First-principles data

Fm-3m Co2FeAl(110) on F-43m GaN(110) was studied in r2SCAN+rVV10 (remark: this method failed a lab check: work of separation), where its work of separation equals 2.20 J/m².